NaLi3Pa2Se6 in C2/m was studied in r2SCAN shifted to the HSE06 gap, where its n∞ equals 2.36, its ε_inf equals 5.58, its optical constant n at 589 nm equals 2.56, its birefringence in the long-wavelength limit equals 0.141, its Δn(589 nm) equals 0.316 and its photon energy at which the direct absorption coefficient reaches 1 μm⁻¹ equals 1.99 eV.
Within r2SCAN+U+rVV10 shifted to the HSE06 gap, (H3O)2LiTiF6 in C2/m is found to have a n∞ of 1.44, an ε_inf of 2.07, an optical constant n at 589 nm of 1.45, a birefringence in the long-wavelength limit of 0.042, a Δn(589 nm) of 0.043 and an Abbe number of 82.